First-principles data

1. Au2Sr4BaO8 (I4/mmm): HSE06 hybrid DFT E_mix (ref. Ba5Au2O8 and Sr5Au2O8, both I4/mmm) -8.857 meV atom⁻¹
2. Au2SrBa4O8 (I4/mmm): DFT-LDA (remark: doubtful: it includes the strain energy of another functional's geometry) E_mix (ref. Ba5Au2O8 and Sr5Au2O8, both I4/mmm) 35.43 meV atom⁻¹